Computed values

PBE+rVV10L gives a neutral sulfur vacancy (V<sub>S</sub>) (next to 3 Sn) in ReSnS<sub>4</sub> (P-6m2) (24-atom cell, μ<sub>i</sub> = μ<sub>i</sub>(pure element)) (remark: doubtful: it includes the strain energy of another functional's geometry) an E<sub>form</sub> of 1.05 eV.